barium yttrium telluride BaY2Te4 (I-42d, No. 122), (103) surface / r²SCAN+rVV10 / E_surf: 0.6 J/m2
yttrium zirconium nitride YZr11N16 (Pm, No. 6), (201) surface / DFT-r2SCAN / E_surf: 1.7 J/m2
ordered GaTe0.75S0.25 (R3m, No. 160), (0001) surface / r²SCAN+rVV10 / E_surf: 0.1 J/m2
Pd7PtIn2Al2 intermetallic (Pm, No. 6), (012) surface / r²SCAN+rVV10 / E_surf: 1.8 J/m2
Sc2Co3Al9 intermetallic (C2/c, No. 15), (312) surface, nonmagnetic calculation / DFT-r2SCAN / E_surf: 2.0 J/m2
samarium molybdenum nitride SmMoN3 (R3c, No. 161), (10-14) surface / DFT-r2SCAN / E_surf: 1.3 J/m2
titanium lead boride Ti2PbB2 (P-6m2, No. 187), (10-12) surface / DFT-PBEsol / E_surf: 1.9 J/m2
FeRh6B3 (Cm), (100) surface / DFT-r2SCAN / E_surf: 2.1 J/m2